Crystal & Case & Method & Remark & Shortest bond length between an Ru atom of the adsorbate and an Ta atom of the surface [Å] & Shortest bond length between an C atom of the adsorbate and an Ta atom of the surface [Å] & Shortest bond length between an H atom of the adsorbate and an Ta atom of the surface [Å] & Largest Δd(Ru-C) on adsorption [Å] & Largest Δd(C-H) on adsorption [Å] & Largest Δr(C–C) upon adsorption [Å] \\
\hline
(2,4-dimethylpentadienyl)(ethylcyclopentadienyl)ruthenium adsorbed on bare θ-TaN(0001), ending in Ta & non-dissociative adsorption, θ = 1.12 nm⁻² & r2SCAN+rVV10 & the program warned about an electronic state; partly dissociated, with a bond stretched by over 18%; the surface is metastable, as it has a lower form; at best metastable, as a reacted form is lower in r2SCAN+rVV10 & 2.69 & 2.21 & 1.96 & 0.949 & 0.128 & 0.076 \\